Calculated properties

Q: What does CCSD(T)//ωB97X-D3(BJ) give for the gas-phase dissociative ionization e⁻ + SbH2(OMe) → SbH(OMe) + H⁺ + 2 e⁻ (remark: not checked against measurements)?
A: The thermochemical reaction threshold ΔE(0 K) is 16.35 eV.

Q: What does PBE0-D3(BJ)//ωB97X-D3(BJ) give for the ionizing collision of an electron with a free OsH4 molecule producing OsH3 + H⁺ + 2e (remark: not checked against measurements)?
A: The thermochemical reaction threshold ΔE(0 K) is 16.52 eV.

Task: estimate the PBE0-D3(BJ)//ωB97X-D3(BJ) result for the SiH2I + Cl⁻ channel of DEA to gaseous SiH2ClI (remark: not checked against measurements).
Answer: thermochemical reaction threshold ΔE(0 K) 0.96 eV

Task: estimate the PBE0-D3(BJ)//ωB97X-D3(BJ) result for WH2Cl⁻ formation by electron attachment to gas-phase WH2Cl2 with loss of a neutral chlorine atom (remark: not checked against measurements).
Answer: thermochemical reaction threshold ΔE(0 K) 2.89 eV

Q: What does CCSD(T)//ωB97X-D3(BJ) give for the gas-phase ion-pair formation e⁻ + SnMe2(NH2)2 → SnMe(NH2)2⁺ + CH3⁻ + e⁻ (remark: not checked against measurements)?
A: The thermochemical reaction threshold ΔE(0 K) is 9.13 eV.

Task: estimate the CCSD(T)//ωB97X-D3(BJ) result for the AlO + H⁻ channel of DEA to gaseous Al(O)H (remark: not checked against measurements).
Answer: thermochemical reaction threshold ΔE(0 K) 2.44 eV

Task: estimate the B2GP-PLYP-D3(BJ)//ωB97X-D3(BJ) result for gas-phase dissociative attachment (e + SeO2(OH)2 → O + SeO(OH)2⁻, anion made up of weakly associated fragments) (remark: not checked against measurements).
Answer: thermochemical reaction threshold ΔE(0 K) 0.46 eV

Task: estimate the PBE0-D3(BJ)//ωB97X-D3(BJ) result for the electron-induced dipolar dissociation of gaseous GaH3(OH2) into H⁻ and GaH2(OH2)⁺ (remark: not checked against measurements).
Answer: thermochemical reaction threshold ΔE(0 K) 8.60 eV